{"formula": "F-terminated Si(100)-(2×1) (one F per dimer atom)", "case": "one impact of a neutral 25 eV Kr atom, θ = 0°, impact point 0.1 Å from the uppermost Si atom, impact parameter 0.59 Å to an F at +1.5 Å and 0.10 Å to an Si at 0 Å relative to the top, Ts = 0 K, depth positive below the highest host atom, negative above", "xc": "r²SCAN molecular dynamics", "remark": "one trajectory, not a mean", "kinetic energy of the slab (at 69.9 fs) [eV]": 11.50, "kinetic energy of the slab (at 180.5 fs) [eV]": 5.23, "kinetic energy of the slab (at 303.5 fs) [eV]": 5.96, "kinetic energy of the slab (at 411.5 fs) [eV]": 5.36, "kinetic energy of the slab (at 519.5 fs) [eV]": 4.47, "kinetic energy of the slab (at 561.5 fs) [eV]": 4.46}
{"formula": "gaseous MoO2(NEt2)", "case": "name: (diethylamido)dioxomolybdenum", "xc": "G0W0@ωB97X-D3(BJ)//ωB97X-D3(BJ)", "remark": "not checked against measurements", "binding energy of occupied level 7 (counted from the highest, with levels of like energy grouped) [eV]": 12.9, "binding energy of occupied level 8 (counted from the highest, with levels of like energy grouped) [eV]": 12.9, "binding energy of occupied level 9 (counted from the highest, with levels of like energy grouped) [eV]": 13.2, "binding energy of occupied level 10 (counted from the highest, with levels of like energy grouped) [eV]": 13.3, "binding energy of occupied level 11 (counted from the highest, with levels of like energy grouped) [eV]": 13.6, "binding energy of occupied level 12 (counted from the highest, with levels of like energy grouped) [eV]": 13.8}
{"formula": "O-atom transfer RhH(PF3)3(g) + N2O(g) → RhH(O)(PF3)3(g) + N2(g)", "xc": "r²SCAN-D4//ωB97X-D3(BJ)", "remark": "the same calculation in ωB97M-V missed its lab check on activation energies; a far lower saddle may exist", "activation enthalpy at 298 K (from separated reactants, singlet path) [kJ/mol]": 159.1}
{"formula": "Rh_3 cluster adsorbed on Al(111)", "case": "lowest-energy isomer located, incl. any surface reaction", "xc": "r²SCAN+rVV10", "remark": "it reacts with the surface, and a lower structure may well be missing", "adhesion energy against the free cluster frozen in this shape (positive if bound) [eV]": 19.94}